According to DFT (PBEsol), ZrHfCN in No. 160 (-2.4% biaxial strain in the (10-10) plane) has a mean atomic volume of 11.6 A^3/atom.

At the DFT (PBEsol) level, MgReN2 in P63/mmc shows a mean atomic volume of 9.7 A^3/atom.

At the DFT (PBE) level, Zn2AsI in R3m (at 2 GPa) shows a mean atomic volume of 26.9 A^3/atom.

According to MACE-MPA-0 (machine-learned potential), TiHfSr2O6 in No. 38 (+2.4% uniaxial strain along [100]) has a mean atomic volume of 13.6 A^3/atom.